Computed values

Crystal  System  Method  Remark  Closest Cl–Ga contact distance to the surface [Å]  Length of the longest bond from chlorine to surface gallium [Å]  Height above the topmost non-hydrogen atom of the adsorbate-free surface [Å]
β-Ga₂O₃ (010) surface without adsorbates  Cl atom (bonded to 2 Ga of the surface) of reacted SiMe3Cl (split into C3H9Si (on O) and Cl (on Ga)), 0.73 nm⁻² coverage  r2SCAN+rVV10  the surface is metastable, as it has a lower form; other products may be lower  2.31  2.36  1.5